{"formula": "Zn-Ti co-doped wurtzite GaN with 8.33% Zn and 8.33% Ti on the cation sites", "case": "relaxed lattice parameters and positions (zero stress), one Ga40Zn4Ti4N48 SQS, no configurational averaging", "xc": "r2SCAN", "remark": "not checked against measurements", "kt^2 [%]": 1.7}
{"formula": "gaseous CH3CH2NHCH2CH2", "xc": "ωB97M-V//ωB97X-D3(BJ)", "remark": "not checked against measurements", "ionization energy (adiabatic, cation rearranged) [eV]": 4.72}
{"formula": "CH3NC(C)O adsorbed on Ru(10-11)", "xc": "r2SCAN+rVV10//rev-vdW-DF2", "remark": "the same calculation in rev-vdW-DF2 missed its lab check", "formation energy (gas-phase reference states: CH4, H2O, NH3, H2) [eV]": 3.03}
{"formula": "one S-for-Si substitution 2.5 Å deep in tetragonal WSi2(112) with Si termination", "xc": "r2SCAN+rVV10 on rescaled rev-vdW-DF2 geometries", "remark": "the same calculation in rev-vdW-DF2 missed its lab check on pure metals", "reaction energy for substituting S for Si, consuming H2S(g) and releasing H2(g) and Si(s) [eV]": 1.17, "energy change on moving the impurity to this site from an equivalent site 4.4 Å below the surface [eV]": -0.05}
{"formula": "amorphous Si3N4 with 4.3 NH2 and 4.3 NH per nm²", "case": "reaction N-H* + Ru(tmm)(CO)3 → N-Ru(CO)3(tmm·H)* (Ru(tmm)(CO)3 = tricarbonyl(trimethylenemethane)ruthenium) at a full inhibitor layer of 2,2,6,6-tetramethyl-3,5-heptanedione (enol) (bound by Hthd + NH2* → C11H19O2* + NH3; 1.7 per nm²), less one molecule per cell,, 1.16 nm² cell", "xc": "HSE06-D3(BJ)//r2SCAN+rVV10", "remark": "not checked against measurements; its edge-sharing tetrahedra may be unusually reactive; one patch of a glass that a learned potential made; the reference layer relaxed to a lower form; the slab has a lower form", "energy change of reaction from isolated reactants to adsorbed products [eV]": -0.15}
{"formula": "α-cristobalite SiO2(101) with 4.9 Q3 silanols (single Si-OH) per nm²", "case": "reaction O-AlMe2* + NH3 → O-AlMe(NH2)* + CH4 (co-reactant's ligand exchange; following O-H* + AlMe3 → O-AlMe2* + CH4; the grafted Al is bonded to one O and one OH of the surface), surface supercell of 1.63 nm²", "xc": "r2SCAN+rVV10", "TS distance between the Al and N atoms that become bonded [Å]": 1.95, "TS distance between the H and O atoms that become bonded [Å]": 1.71, "TS distance between the H and C atoms that become bonded [Å]": 1.29, "TS bond length of the N–H bond that is cleaved [Å]": 1.05, "TS bond length of the O–H bond that is cleaved [Å]": 1.36, "TS bond length of the Al–C bond that is cleaved [Å]": 2.10}
{"formula": "alpha-GeSe", "sg": "Pnma", "case": "Ta_Ge", "xc": "DD-RSH-CAM", "remark": "a charge may not be stable; unreliable, as a larger cell changes the relaxation energy greatly", "mean phonon energy ħω for electron capture at q = +1 [meV]": 10}
{"formula": "amorphous InGaZnO4 of low density (5.24 g/cm³)", "case": "In atom (bonded to 4 O; to 5 O without the defect; 2.44 Å from the defect) at an O vacancy holding one H (charge +1; as H on metal; the missing O was bonded to 1 In, 2 Ga and 1 Zn; nearest metals Ga at 2.0 Å, Ga at 2.0 Å, Zn at 2.1 Å, In at 2.4 Å and Zn at 3.7 Å)", "xc": "r2SCAN", "remark": "not checked against measurements; a learned potential made the glass; the structure isn't a minimum in HSE06; without the cell's charged background, about 0.2 eV higher per unit of positive charge; with the core hole its sign may differ", "initial-state In 1s core-level shift (CLS) from the mean In binding energy in the defect-free film [eV]": 0.30, "In 1s binding energy shift in the initial-state approximation, relative to the same atom without the defect [eV]": 0.33}
{"formula": "gaseous Te(tBu)2⁻", "case": "doublet, in loosely held pieces, anion of: bis(tert-butyl)tellurium", "xc": "ωB97X-D3(BJ)", "shortest d(Te–C) [Å]": 2.183}
{"formula": "monoclinic HfO2", "sg": "P21/c", "case": "F on O's site next to interstitial H, on the O site with 3 Hf neighbours at a mean 2.08 Å, net spin 1 μB at charge +1 and 0 μB at charge 0, in a metastable form at charge +1", "xc": "DD-r2SCAN", "remark": "one charge is never the lowest (negative U)", "trap level Et − Ev (1+/0) [eV]": 2.69, "trap depth Ec − Et (1+/0) [eV]": 3.89}
{"formula": "Si(100)-(2×1), with one OH and one H on each dimer, and every OH on the same side of the row", "case": "band of the Si-O stretch of OH bonded to Si (4 modes per cell), 1.2 nm² cell", "xc": "r2SCAN+rVV10", "average length of the stretching bonds [Å]": 1.667, "bond-parallel Cartesian force constant k∥ between the two bonded atoms [eV/Å²]": 23.5}
{"formula": "CH2CH(CH)O on the (111) surface of molybdenum", "xc": "rev-vdW-DF2", "q_Bader(ads) [e]": -1.83, "ΔWF on adsorption, 1.2 nm² per adsorbate [eV]": -0.26, "highest adsorbate normal-mode frequency (harmonic approximation) [cm^-1]": 2894}